Computed values

r²SCAN+rVV10 gives NbMoTe2I2 (Imm2) a net magnetic moment of 0.00 μB/atom.
r2SCAN gives LuPd2Au (I4/mmm) a phonon-limited resistivity at 300 K along the best direction in r2SCAN of 7.09 μΩ cm.
Boltzmann equation in r²SCAN predicts that barium thioaluminate (BaAl2S4) (I422) (temperature: 300) has a mean lattice thermal conductivity at 300 K by the Boltzmann equation in r2SCAN of 4.65 W/(m K), a lattice thermal conductivity in r2SCAN at 300 K in the worst direction of 2.13 W/(m K), a ratio of the lattice thermal conductivity in r2SCAN at 300 K in the best direction to that in the worst of 4.5, a mean width of the phonons, as a share of their frequency, in r2SCAN at 300 K of 1.7 % and a share of the lattice thermal conductivity that is tunnelling between modes at 300 K by the Boltzmann equation in r2SCAN of 3 %.
r2SCAN predicts that Tl2V4O10(TeO3) (P1) has a net magnetic moment of 0.00 μB/atom.